Simulation summary

We ran PBE0@PBE on Ga3AlP4 (space group #38) (-1.5% biaxial strain in the (001) plane) and found that its calculated smallest direct gap is 2.964 eV.